When a Ga(Te) center in S4SnTe in Pmn2_1, orthorhombic (1 in 4) is calculated with HSE06+D3(BJ) (remark: doubtful: it includes the strain energy of another functional's geometry), the substitution energy is -1.68 eV.